{"compound": "ZnAl2SiAs4", "space_group": "No. 121", "method": "DFT-r2SCAN", "hole mass (harmonic mean over directions) [m_e]": 0.259, "shear modulus (Hill average) [GPa]": 46.38, "Young's modulus (Hill average) [GPa]": 115.7, "elastic constant C11 [GPa]": 119.0, "elastic constant C12 [GPa]": 53.79, "elastic constant C13 [GPa]": 55.87}
{"compound": "Ti3CrN4", "space_group": "No. 166", "method": "PET-OMat-S (machine-learned potential)", "remark": "without LO-TO splitting", "highest zone-center phonon [cm-1]": 570}
{"compound": "Si6CSn3Ge2", "space_group": "No. 5", "method": "rSCAN", "remark": "doubtful: it includes the strain energy of another functional's geometry", "energy of mixing from Si6CGe5 and Si6CSn5 in the C2 structure [meV/atom]": 57.30}
{"compound": "HfTiCu3", "space_group": "No. 129", "system": "(1 0 0) facet, 9.5 Å slab", "method": "DFT-r2SCAN", "density of states within about 0.2 eV of the Fermi level [states/eV per atom]": 0.628}
{"compound": "SrPt2Si", "space_group": "P6222", "system": "(11-20) surface, 4.1 Å film", "method": "MS0", "density of states within about 0.2 eV of the Fermi level [states/eV per atom]": 0.349}
{"compound": "Mg2CdZn3S6", "space_group": "Cm", "system": "neutral Cd interstitial, 24-atom cell, from the pure elements", "method": "PET-OMat-S+D3(BJ) (machine-learned potential)", "formation energy [eV]": 3.0}
{"compound": "Ti3WCo2", "space_group": "No. 123", "system": "(1 0 1) facet, 11.5 Å slab", "method": "SevenNet-0 (machine-learned potential)", "surface energy [J/m2]": 2.3}
{"compound": "Nb4CuSi", "space_group": "No. 124", "method": "r²SCAN+rVV10", "density of states within about 0.4 eV of the Fermi level [states/eV per atom]": 0.814}
{"compound": "IrInO4", "space_group": "No. 14", "system": "(0 0 1) facet, 5.2 Å slab", "method": "DFT-r2SCAN", "calculated smallest direct gap [eV]": 0.337}
{"compound": "Rb3CrH6", "space_group": "No. 225", "method": "MS0", "largest spin moment on one atom [μB]": 2.892}
{"compound": "Au8Al", "space_group": "C2/m", "method": "DFT-PBEsol", "calculated band gap [eV]": 0.0}
{"compound": "BaAgF6", "space_group": "C2/m", "system": "(010) surface, 3.8 Å film", "method": "DFT (LDA)", "remark": "doubtful", "work function [eV]": 7.5}